| compound | symmetry | case | theory | remark | specific surface energy [J/m^2] | experiment |
|---|---|---|---|---|---|---|
| ordered InAs$_{0.5}$Sb$_{0.5}$ | No. 31 | (100) facet, thickness t = 6.8 Å | PET-OMat-S (machine-learned potential) | - | 0.40 | - |
| Mg$_{3}$RuC$_{4}$ | No. 71 | (100) facet, thickness t = 8.5 Å | PET-OMat-S (machine-learned potential) | - | 1.11 | - |
| titanium dioxide(B) | - | (100) facet, thickness t = 11.5 Å | DFT-LDA | - | 0.95 | TiO2 (rutile, P42/mnm): mean surface energy = 2.2 J/m² (calorimetry) |
| wurtzite zinc selenide | - | (11$\bar{2}$0) facet, thickness t = 8.1 Å | DFT-LDA | - | 0.48 | ZnSe (F-43m): surface energy = 0.6 J/m² ((110) face, fracture energy, fracture experiments) |
| C49-titanium disilicide | - | (001) facet, thickness t = 3.6 Å | DFT (PBE) | - | 1.69 | - |
| GeBiTe$_{2}$ | No. 166 | (11$\bar{2}$0) facet, thickness t = 4.1 Å | BLYP | doubtful: it includes the strain energy of another functional's geometry | -0.03 | - |
| Pd | Fm-3m | (001) surface, 7.8 Å film | DFT (PBEsol) | - | 1.90 | Pd (fcc, Fm-3m): mean surface energy = 2.1 J/m² |
| D023 titanium trialuminide | - | (100) facet, thickness t = 9.7 Å | MEAM (force field) | - | 1.50 | - |